## C3HfSi2 (Imm2), (1 0 0) surface, 8.0 Å slab
DFT (PBEsol) results
ionization potential: 4.42 eV

## La3ScSn12 (P4/mmm)
DFT (r2SCAN) results
unit cell dimension a: 4.777 angstrom
unit-cell edge length c: 18.79 angstrom

## strontium pyrotantalate (Sr2Ta2O7) (Cmcm)
MS1 results
remark: doubtful: it includes the strain energy of another functional's geometry
formation energy per atom: -3.14 eV/atom

## In3AlAs2Sb2 (Pmm2)
DFT (PBEsol) results
calculated ε(lowest unoccupied) − ε(highest occupied): 0.000 eV

## MoNi4Si9Ti (Cm)
HISS results
electronic DOS in a window of about ±0.4 eV centered on the Fermi energy: 0.269 states/eV per atom

## Au2MgYZn2 (P-3m1), (11-20) surface, 8.9 Å slab
DFT-LDA results
calculated band gap: 0.00 eV

## B4NiY (I4/mmm), Al substitutional on B (3-fold site), site fraction 1/16
DFT-LDA results
electronic DOS in a window of about ±0.4 eV centered on the Fermi energy: 0.270 states/eV per atom

## Au5Zn4Ge (P4/mmm), (101) surface, 12.5 Å film
HSE12s results
calculated band gap: 0.00 eV

## YTe2 (P4/nmm), neutral Te-on-Y antisite, 24-atom cell
vdW-DF-C09 results
remark: doubtful: the cell's symmetry or starting geometry may have kept it from a lower structure
electronic DOS in a window of about ±0.4 eV centered on the Fermi energy: 0.323 states/eV per atom

## Al5Ti4 (I4/mmm), (1 1 0) surface, 18.3 Å slab
hybrid DFT (HSE06) results
remark: doubtful: it includes the strain energy of another functional's geometry
surface energy σ: 1.96 J/m²

## H2SSeY2 (P-3m1), neutral missing H atom, 54-atom simulation cell, with respect to the elemental phases
PET-OMat-S+D3(BJ) (machine-learned potential) results
defect formation energy: 0.77 eV

## NaNbS6 (Cc), Cl substituting for S (site 1 of 6), 1 in 24
HISS results
calculated largest gap near E_F: 2.131 eV
calculated ε(lowest unoccupied) − ε(highest occupied): 2.131 eV
total magnetic moment per cell: 1 μB
maximum local spin moment: 0.726 μB

## CMo6N3Ti2 (C2), neutral missing Mo atom (next to 3 N), 36-atom simulation cell, with respect to the elemental phases
MS-PBEl results
remark: doubtful: it includes the strain energy of another functional's geometry
defect formation energy: 2.55 eV

## NiNbP2 (P63/mmc), (10-10) surface, 11.6 Å film
DFT (PBEsol) results
calculated band gap: 0.00 eV

## Cu2GeP2SiZr2 (P-4m2), neutral P-on-Ge antisite defect, 32-atom simulation cell, with respect to the elemental phases
hybrid DFT (HSE06) results
remark: doubtful: it includes the strain energy of another functional's geometry
defect formation energy: -0.51 eV

## CaAu5Al (I-4m2)
hybrid DFT (HSE06) results
electronic DOS in a window of about ±0.4 eV centered on the Fermi energy: 0.252 states/eV per atom

## AsSbSc2 (P6_3/mmc), Sn substitutional on Sb, site fraction 1/8
HISS results
electronic DOS in a window of about ±0.4 eV centered on the Fermi energy: 0.154 states/eV per atom

## C2Ge2Si3Sn (P3m1)
MACE-MPA-0 (machine-learned potential) results
bulk modulus K: 95 GPa

## rock-salt magnesium selenide (Fm-3m), P substitutional on Mg, site fraction 1/16
hybrid DFT (HSE06) results
calculated ε(lowest unoccupied) − ε(highest occupied): 1.282 eV
total magnetic moment per cell: 1 μB
maximum local spin moment: 0.354 μB

## CuTi2Te4 (I41/amd), Cr substituting for Cu, 1 in 4
DFT (r2SCAN) results
energy of substitution: 0.27 eV

## Ge3Si7 (I-4m2), neutral missing Si atom (site 2 of 4), 50-atom supercell, Si-rich conditions
hybrid DFT (HSE06) results
remark: doubtful: it includes the strain energy of another functional's geometry
defect formation energy: 4.39 eV

## S2Se4Sn2Ti (P-3m1), P substitutional on Se (next to 3 Ti), site fraction 1/16
r²SCAN+rVV10 results
remark: doubtful: the moment doesn't fit the electron count, so bands are partly filled on this k-mesh
total magnetic moment per cell: 0.556 μB
maximum local spin moment: 0.092 μB

## AgAuZr6 (I4/mmm), neutral missing Au atom, 32-atom simulation cell, with respect to the elemental phases
PET-OMAD-S (machine-learned potential) results
defect formation energy: 2.29 eV

## AlIn4P2Sb3 (Cm)
PET-OMat-S (machine-learned potential) results
volume: 30.8 A^3/atom